1. reduced-density amorphous InGaZnO4 (ρ = 4.75 g cm⁻³), O atom (bonded to 2 In and 2 Zn; 2.64 Å from the defect) at an O vacancy holding two H (charge 0; as two H on metals; the missing O was bonded to 1 In and 3 Zn; nearest metals Zn at 1.9 Å, In at 2.0 Å, Zn at 2.1 Å, Zn at 2.9 Å and Zn at 3.1 Å): HSE06 on r2SCAN geometries (remark: such values missed their lab check; a learned potential made the glass; the sign means little, as η is near 1) electric quadrupole coupling constant C_Q of the O-17 nucleus 2.46 MHz
2. amorphous SiO2, one CO2 molecule, at one cell's lowest site, centred 2.98 Å from the nearest atom of the undisturbed glass, closest contact O to O 2.85 Å, at rest: r2SCAN+rVV10 (remark: a learned potential made the glass) total Bader charge of the molecule -0.02 e, length of the molecule's longest bond 1.170 angstrom, maximum host-atom displacement 0.15 angstrom, strain energy of the glass network 0.04 eV
3. atomic N adsorbed on chlorinated monoclinic HfO2(-111), with 2.3 terminal Cl and 6.9 bridging Cl per nm², coverage 0.76 per nm², reacted: NCl (with Cl from the surface, on Hf): ωB97M-V//r2SCAN+rVV10 (remark: not checked against measurements; other products may be lower) reactive adsorption energy E_ads vs. gas-phase adsorbate (more negative = stronger binding) -1.59 eV
4. Ru (space group P63/mmc), Ni in solid solution: PBEsol on r2SCAN geometries (remark: the same calculation in r2SCAN missed its lab check on differences between solutes) activation energy for vacancy-mediated diffusion at equilibrium, referenced to the most stable site 5.00 eV